First-principles data

compound	space group	functional	remark	net magnetization [μ_B/atom]
Zn(SeCN)2	I-4	r2SCAN+rVV10	-	0.00
orthorhombic SnAs2S	Pmn21, No. 31	rev-vdW-DF2	-	0.00
rhombohedral Li2BaAg2Bi2 intermetallic	R-3m, No. 166	r2SCAN+rVV10	-	0.00
BiTaO4	C2221	DFT (r2SCAN)	-	0.00
tetragonal terbium iron carbide (TbFe2C2)	I4/mmm, No. 139	DFT (r2SCAN)	4f moments left out	0.00
ThPtBi	F-43m	DFT-PBEsol	-	0.00
orthorhombic NbOBr2F	Imm2, No. 44	r2SCAN+D4	-	0.00
buckhornite (Pb2BiAuTe2S3)	-	r2SCAN+rVV10	-	0.00